First-principles data

| Crystal | Symmetry | System | Functional | Density of states N(E) averaged over approximately EF ± 0.4 eV [states/eV per atom] |
|---|---|---|---|---|
| Ba-Sr-Au compound Ba3SrAu4 | Im-3m | neutral Sr-on-Ba antisite defect, 32-atom cell | DFT-PBEsol | 0.704 |